Calculated properties

Calculations on one oxygen atom captured by a single vacancy in Re (rhenium) (space group P6$_3$/mmc) (O next to 3 Re) with DFT-r2SCAN (remark: not checked against measurements) yield an interstitial O–vacancy binding energy without zero-point correction (positive = attractive) of 2.11 eV and an interstitial O–vacancy binding energy including zero-point energy (positive = attractive) of 2.15 eV.

With DFT-r2SCAN, we obtain for the V_W–O complex in WN (tungsten mononitride) (space group Pm-3m) (O next to 3 W, host N displaced off the lattice sites) (remark: not checked against measurements; the lowest interstitial has a host atom off its site, which may take a high barrier to reach; in the undisturbed crystal it would dissolve less, bind to vacancies much more strongly and perhaps move faster) an interstitial O–vacancy binding energy without zero-point correction (positive = attractive) of 2.36 eV and an interstitial O–vacancy binding energy including zero-point energy (positive = attractive) of 2.36 eV.

With PBEsol on rescaled r²SCAN geometries, we obtain for oxygen trapped by the vanadium vacancy in VSi$_2$ (vanadium disilicide) (space group P6$_2$22) (O next to 3 Si) (remark: not checked against measurements) an interstitial O–vacancy binding energy without zero-point correction (positive = attractive) of 1.81 eV and an E$_b$(O–vacancy) for interstitial O (positive = bound, incl. r²SCAN ZPE) of 1.84 eV.